According to r2SCAN+rVV10, an S atom (in C4H9S; bonded to C, and to 3 Co of the surface) of reacted BuSH (split into C4H9S (on Co) and H (on Co)) on bare Co(0001) surface (surface coverage 1.19 nm⁻²) (remark: other products may be lower) has a d(S–C) of 1.86 Å, a shortest adsorbate–surface S–Co distance of 2.18 Å, a largest S(adsorbate)–Co(surface) bond distance of 2.30 Å and a vertical position with respect to the top non-H surface atom prior to adsorption of 1.8 Å.